LAK on r2SCAN geometries gives hexagonal SiC (4H, P6₃mc) containing 7.6×10²⁰ Mn atoms/cm³ in place of 1.56% of the Si atoms (periodic array of neutral dopants, site beside 4 C (quasi-cubic), at the undoped r2SCAN lattice, site symmetry 3m, no spin-orbit coupling) (remark: not checked against measurements; another form is close in energy, and other methods may prefer it) a theoretical average energy of the lowest majority-spin Mn d gap state above the VB edge of 1.33 eV, a theoretical bottom of the lowest majority-spin Mn d level in the gap (above the valence band edge) of 1.17 eV, a theoretical top of the lowest majority-spin Mn d-derived in-gap level above the valence band maximum of 1.47 eV, a lowest majority-spin Mn-d gap level occupancy of 51 % and a share on Mn of the lowest majority-spin Mn d level in the gap of 47 %.